First-principles data

Crystal & Symmetry & Case & Functional & Remark & Result \\
\hline
Li2TaNbO6 & R3 & neutral Li vacancy (site 1 of 2), 40-atom cell & DFT (PBE) & - & mean outward relaxation of the nearest neighbours around the defect 0.115 angstrom; maximum host-atom displacement Δr_max 0.158 angstrom \\
Zr12MnNiTe4 & P-62m, #189 & - & DFT (PBE) & - & average DOS within approximately ±0.4 eV of the Fermi level 0.798 states/eV per atom; modulus of rigidity (Hill average) 58.95 GPa; Hill-averaged Young's modulus 150.8 GPa; c11 188.5 GPa; c12 82.61 GPa; c13 76.78 GPa \\
Al6O & R-3m & N substituting for O, 1 in 4 & SCAN & doubtful & total magnetization of the cell 0.176 Bohr magnetons; largest on-site spin moment 0.027 Bohr magnetons \\
ordered AlP0.5As0.5 & R3m, #160 & (11-20) surface plane, 7.9 Å film & SCAN & doubtful: it includes the strain energy of another functional's geometry & surface energy per unit area 0.9 J/m2 \\
Ba4HfZrPb2O12 & I4/mmm, #139 & - & MACE-MPA-0 (machine-learned potential) & - & modulus of rigidity (Hill average) 67.95 GPa; Hill-averaged Young's modulus 172.1 GPa; maximum phonon frequency at Γ (simulation cell) 701.0 1/cm \\
MnFePtCo & P4mm, #99 & - & DFT (PBEsol) & - & net magnetic moment μ 2.1 μB per atom \\
CuPt-ordered Ga2PAs & R3m & (11-20) surface, 9.8 Å film & r2SCAN meta-GGA & - & ionisation energy 5.3 eV \\
Ru2ZnGe & P4/mmm, #123 & (1 1 0) surface plane, 8.4 Å film & vdW-DF-cx & - & workfunction 4.8 eV \\
lautite (CuAsS) & Pnma, #62 & point defect Sb(As), 1 in 8 & r2SCAN+D3(BJ) & doubtful: it includes the strain energy of another functional's geometry & substitution energy 0.1 eV \\
Ga2AlP3 & I-4m2, #119 & (1 0 0) surface plane, 7.7 Å film & DFT (PBE) & - & electron affinity χ 4.1 eV \\
ordered GaSe0.5S0.5 & P3m1, #156 & nanosheet, 3 layers & HSE06@PBE & doubtful & ionisation energy 6.1 eV \\
Sb4SSe2Te3 & Cm, #8 & nanosheet, 2 layers & HSE06@PBE & - & theoretical lowest direct bandgap 0.635 eV \\